Computed values

We ran r²SCAN+rVV10 on InAsTe3 (space group P21/m, No. 11) (at 300 K) and found that its intragranular κ_lat along the a axis (grain size 100 nm) is 0.94 W/m-K, its κL along b in a single 100 nm grain is 1.4 W/m-K and its intragrain lattice thermal conductivity along c for a grain size of 100 nm is 0.29 W/m-K.

We ran r2SCAN meta-GGA on ZnCuLa2As2O2 (space group P-4m2, No. 115) (at 300 K) (remark: metallic, and in good metals electrons carry most of the heat; the lattice part leaves out scattering by electrons, so may be too high) and found that its intragranular κ_lat along the a axis (grain size 100 nm) is 4.8 W/m-K, its κL along b in a single 100 nm grain is 4.8 W/m-K and its intragrain lattice thermal conductivity along c for a grain size of 100 nm is 1.1 W/m-K.

When IrSnS (space group P21/c, No. 14) (at 600 K) is calculated with r2SCAN meta-GGA, the intragranular κ_lat along the a axis (grain size 100 nm) is 2.7 W/m-K, the κL along b in a single 100 nm grain is 3.5 W/m-K and the intragrain lattice thermal conductivity along c for a grain size of 100 nm is 3.1 W/m-K.

We ran r2SCAN meta-GGA on TiSrSi2O7 (space group Cmcm, No. 63) (at 600 K) and found that its intragranular κ_lat along the a axis (grain size 100 nm) is 2.8 W/m-K, its κL along b in a single 100 nm grain is 1.3 W/m-K and its intragrain lattice thermal conductivity along c for a grain size of 100 nm is 3.0 W/m-K.

When AlAgSeS (space group Cc, No. 9) (at 300 K) is calculated with r2SCAN meta-GGA, the intragranular κ_lat along the a axis (grain size 100 nm) is 0.69 W/m-K, the κL along b in a single 100 nm grain is 0.63 W/m-K and the intragrain lattice thermal conductivity along c for a grain size of 100 nm is 0.77 W/m-K.

We ran r²SCAN+U on iron orthosilicate (Fe2SiO4) (space group Pnma, No. 62) (at 600 K) and found that its intragranular κ_lat along the a axis (grain size 100 nm) is 1.3 W/m-K, its κL along b in a single 100 nm grain is 2.8 W/m-K and its intragrain lattice thermal conductivity along c for a grain size of 100 nm is 2.4 W/m-K.

When FeMnLiO4 (space group Imma, No. 74) (at 300 K) is calculated with r²SCAN+U, the intragranular κ_lat along the a axis (grain size 100 nm) is 11 W/m-K, the κL along b in a single 100 nm grain is 9.2 W/m-K and the intragrain lattice thermal conductivity along c for a grain size of 100 nm is 8.9 W/m-K.

When neodymium diselenide (NdSe2) (space group P21/c, No. 14) (at 300 K) is calculated with r²SCAN+rVV10, the intragranular κ_lat along the a axis (grain size 100 nm) is 1.8 W/m-K, the κL along b in a single 100 nm grain is 2.0 W/m-K and the intragrain lattice thermal conductivity along c for a grain size of 100 nm is 1.8 W/m-K.

We ran r²SCAN+U on ferric arsenate (FeAsO4) (space group P-1, No. 2) (at 600 K) and found that its intragranular κ_lat along the a axis (grain size 100 nm) is 2.7 W/m-K, its κL along b in a single 100 nm grain is 2.8 W/m-K and its intragrain lattice thermal conductivity along c for a grain size of 100 nm is 4.2 W/m-K.

We ran r2SCAN meta-GGA on Cu8O7 (space group Cm, No. 8) (at 600 K) and found that its intragranular κ_lat along the a axis (grain size 100 nm) is 3.0 W/m-K, its κL along b in a single 100 nm grain is 4.5 W/m-K and its intragrain lattice thermal conductivity along c for a grain size of 100 nm is 2.8 W/m-K.

When CoCrSbO6 (space group P42nm) (at 600 K) is calculated with r²SCAN+U, the intragranular κ_lat along the a axis (grain size 100 nm) is 6.8 W/m-K, the κL along b in a single 100 nm grain is 6.8 W/m-K and the intragrain lattice thermal conductivity along c for a grain size of 100 nm is 7.0 W/m-K.

We ran r2SCAN meta-GGA on Tb2CuS2O14Te2 (space group P-1, No. 2) (at 600 K) and found that its intragranular κ_lat along the a axis (grain size 100 nm) is 1.4 W/m-K, its κL along b in a single 100 nm grain is 0.97 W/m-K and its intragrain lattice thermal conductivity along c for a grain size of 100 nm is 1.0 W/m-K.

We ran r2SCAN meta-GGA on Lu7GdO12 (space group I212121, No. 24) (at 300 K) and found that its intragranular κ_lat along the a axis (grain size 100 nm) is 5.7 W/m-K, its κL along b in a single 100 nm grain is 5.5 W/m-K and its intragrain lattice thermal conductivity along c for a grain size of 100 nm is 5.5 W/m-K.

We ran r²SCAN+rVV10 on InZnGeAs3 (space group Cm, No. 8) (at 300 K) and found that its intragranular κ_lat along the a axis (grain size 100 nm) is 5.2 W/m-K, its κL along b in a single 100 nm grain is 7.2 W/m-K and its intragrain lattice thermal conductivity along c for a grain size of 100 nm is 5.0 W/m-K.

When gallium monoxide (GaO) (space group P41212, No. 92) (at 300 K) is calculated with r2SCAN meta-GGA, the intragranular κ_lat along the a axis (grain size 100 nm) is 4.2 W/m-K, the κL along b in a single 100 nm grain is 4.2 W/m-K and the intragrain lattice thermal conductivity along c for a grain size of 100 nm is 6.2 W/m-K.

When Li3VO4·6H2O (space group R3, No. 146) (at 300 K) is calculated with r2SCAN meta-GGA, the intragranular κ_lat along the a axis (grain size 100 nm) is 2.3 W/m-K, the κL along b in a single 100 nm grain is 2.3 W/m-K and the intragrain lattice thermal conductivity along c for a grain size of 100 nm is 2.2 W/m-K.

When RbTmS2 (space group R-3m) (at 600 K) is calculated with r²SCAN+rVV10, the intragranular κ_lat along the a axis (grain size 100 nm) is 2.2 W/m-K, the κL along b in a single 100 nm grain is 2.2 W/m-K and the intragrain lattice thermal conductivity along c for a grain size of 100 nm is 1.2 W/m-K.

When ErAsTe (space group Pnma, No. 62) (at 300 K) is calculated with r2SCAN meta-GGA, the intragranular κ_lat along the a axis (grain size 100 nm) is 2.8 W/m-K, the κL along b in a single 100 nm grain is 4.3 W/m-K and the intragrain lattice thermal conductivity along c for a grain size of 100 nm is 2.1 W/m-K.

When NaDyS2 (space group R-3m) (at 600 K) is calculated with r2SCAN meta-GGA, the intragranular κ_lat along the a axis (grain size 100 nm) is 2.1 W/m-K, the κL along b in a single 100 nm grain is 2.1 W/m-K and the intragrain lattice thermal conductivity along c for a grain size of 100 nm is 0.67 W/m-K.

We ran r2SCAN meta-GGA on strontium yttrium oxide (SrY2O4) (space group Cmcm, No. 63) (at 600 K) and found that its intragranular κ_lat along the a axis (grain size 100 nm) is 4.8 W/m-K, its κL along b in a single 100 nm grain is 2.8 W/m-K and its intragrain lattice thermal conductivity along c for a grain size of 100 nm is 2.3 W/m-K.

When GaMg2PN4 (space group Pmn21, No. 31) (at 600 K) is calculated with r2SCAN meta-GGA, the intragranular κ_lat along the a axis (grain size 100 nm) is 12 W/m-K, the κL along b in a single 100 nm grain is 7.1 W/m-K and the intragrain lattice thermal conductivity along c for a grain size of 100 nm is 11 W/m-K.

We ran r2SCAN meta-GGA on NaAsS2 (space group P21/c) (at 300 K) and found that its intragranular κ_lat along the a axis (grain size 100 nm) is 1.1 W/m-K, its κL along b in a single 100 nm grain is 0.91 W/m-K and its intragrain lattice thermal conductivity along c for a grain size of 100 nm is 2.8 W/m-K.

We ran r2SCAN meta-GGA on scheelite-type barium tungstate (space group I41/a, No. 88) (at 300 K) and found that its intragranular κ_lat along the a axis (grain size 100 nm) is 2.0 W/m-K, its κL along b in a single 100 nm grain is 2.0 W/m-K and its intragrain lattice thermal conductivity along c for a grain size of 100 nm is 1.7 W/m-K.

We ran r2SCAN meta-GGA on Ba2MgSi2O7 (space group P-421m) (at 600 K) and found that its intragranular κ_lat along the a axis (grain size 100 nm) is 2.0 W/m-K, its κL along b in a single 100 nm grain is 2.0 W/m-K and its intragrain lattice thermal conductivity along c for a grain size of 100 nm is 1.2 W/m-K.

When MgGe2O5 (space group P-1, No. 2) (at 600 K) is calculated with r2SCAN meta-GGA, the intragranular κ_lat along the a axis (grain size 100 nm) is 3.7 W/m-K, the κL along b in a single 100 nm grain is 3.7 W/m-K and the intragrain lattice thermal conductivity along c for a grain size of 100 nm is 3.5 W/m-K.

When BiLaK2Te4 (space group P2/m, No. 10) (at 300 K) is calculated with r²SCAN+rVV10, the intragranular κ_lat along the a axis (grain size 100 nm) is 1.1 W/m-K, the κL along b in a single 100 nm grain is 1.5 W/m-K and the intragrain lattice thermal conductivity along c for a grain size of 100 nm is 0.87 W/m-K.

We ran r²SCAN+U on MnSc2SnO6 (space group R3) (at 300 K) and found that its intragranular κ_lat along the a axis (grain size 100 nm) is 5.1 W/m-K, its κL along b in a single 100 nm grain is 5.1 W/m-K and its intragrain lattice thermal conductivity along c for a grain size of 100 nm is 5.0 W/m-K.

We ran r²SCAN+rVV10 on Gd2Cl3 (space group C2/m) (at 600 K) and found that its intragranular κ_lat along the a axis (grain size 100 nm) is 0.86 W/m-K, its κL along b in a single 100 nm grain is 2.1 W/m-K and its intragrain lattice thermal conductivity along c for a grain size of 100 nm is 0.76 W/m-K.

We ran r2SCAN meta-GGA on Na2GeS3 (space group P21/c) (at 300 K) and found that its intragranular κ_lat along the a axis (grain size 100 nm) is 0.80 W/m-K, its κL along b in a single 100 nm grain is 0.63 W/m-K and its intragrain lattice thermal conductivity along c for a grain size of 100 nm is 1.1 W/m-K.

When PdZnCuO4 (space group Imma, No. 74) (at 600 K) is calculated with r2SCAN meta-GGA, the intragranular κ_lat along the a axis (grain size 100 nm) is 6.3 W/m-K, the κL along b in a single 100 nm grain is 8.9 W/m-K and the intragrain lattice thermal conductivity along c for a grain size of 100 nm is 4.6 W/m-K.

When BaGa2SiSe6 (space group P1) (at 600 K) is calculated with r²SCAN+rVV10, the intragranular κ_lat along the a axis (grain size 100 nm) is 0.44 W/m-K, the κL along b in a single 100 nm grain is 0.49 W/m-K and the intragrain lattice thermal conductivity along c for a grain size of 100 nm is 0.45 W/m-K.

When Zn2Sr2Sb2O (space group P63/mmc, No. 194) (at 300 K) is calculated with r2SCAN meta-GGA, the intragranular κ_lat along the a axis (grain size 100 nm) is 3.0 W/m-K, the κL along b in a single 100 nm grain is 3.0 W/m-K and the intragrain lattice thermal conductivity along c for a grain size of 100 nm is 2.1 W/m-K.